DFT results

Q: What does r2SCAN meta-GGA give for Pb3Ti2SnO9 (space group Cm)?
A: The smallest first-neighbour distance of tin is 2.007 Å and the largest Sn–ligand distance in the first coordination shell is 2.163 Å.

Q: What does r2SCAN meta-GGA give for Au3AgSn3 (space group Cm)?
A: The smallest first-neighbour distance of tin is 2.719 Å and the largest Sn–ligand distance in the first coordination shell is 3.217 Å.

Q: What does HSE06 hybrid DFT give for ordered Sn0.5Si2.5N4 (space group Pm)?
A: The smallest first-neighbour distance of tin is 1.925 Å and the largest Sn–ligand distance in the first coordination shell is 1.994 Å.

Task: estimate the r2SCAN meta-GGA result for Ag2PbSnO4 (space group P-6m2) (external pressure of 3 GPa) (remark: doubtful).
Answer: smallest first-neighbour distance of tin 1.941 Å and largest Sn–ligand distance in the first coordination shell 1.941 Å

Q: What does DFT (PBEsol) give for Pb4Sn3S6Se (space group Cm)?
A: The smallest first-neighbour distance of tin is 2.776 Å and the largest Sn–ligand distance in the first coordination shell is 3.034 Å.

Task: estimate the r2SCAN meta-GGA result for Sn2Si4GeC (space group Pm).
Answer: smallest first-neighbour distance of tin 2.335 Å and largest Sn–ligand distance in the first coordination shell 2.732 Å

Task: estimate the r2SCAN meta-GGA result for SnGe5 (space group P21/m).
Answer: smallest first-neighbour distance of tin 2.597 Å and largest Sn–ligand distance in the first coordination shell 2.632 Å

Task: estimate the HSE06 hybrid DFT result for Sn3Pb3S2Te4 (space group Pm).
Answer: smallest first-neighbour distance of tin 2.677 Å and largest Sn–ligand distance in the first coordination shell 3.534 Å

Task: estimate the r2SCAN+rVV10 result for Sn6H18F2N2Pd (space group C2/m).
Answer: smallest first-neighbour distance of tin 1.702 Å and largest Sn–ligand distance in the first coordination shell 1.717 Å

Task: estimate the r2SCAN meta-GGA result for SnGePb4 (space group Cm).
Answer: smallest first-neighbour distance of tin 2.656 Å and largest Sn–ligand distance in the first coordination shell 2.929 Å

Q: What does r2SCAN meta-GGA give for Au2CuSn4 (space group C2/m)?
A: The smallest first-neighbour distance of tin is 2.709 Å and the largest Sn–ligand distance in the first coordination shell is 3.384 Å.

Task: estimate the r2SCAN meta-GGA result for SnCd5Se3TeS2 (space group Cm).
Answer: smallest first-neighbour distance of tin 2.829 Å and largest Sn–ligand distance in the first coordination shell 2.966 Å

Task: estimate the r2SCAN meta-GGA result for In5Sn2 (space group C2/m).
Answer: smallest first-neighbour distance of tin 3.220 Å and largest Sn–ligand distance in the first coordination shell 3.450 Å

Q: What does DFT (PBEsol) give for NiAgSn2 (space group P21/m)?
A: The smallest first-neighbour distance of tin is 2.638 Å and the largest Sn–ligand distance in the first coordination shell is 3.412 Å.

Task: estimate the r2SCAN+rVV10 result for TaSn2PtS8 (space group P2/m).
Answer: smallest first-neighbour distance of tin 2.545 Å and largest Sn–ligand distance in the first coordination shell 2.555 Å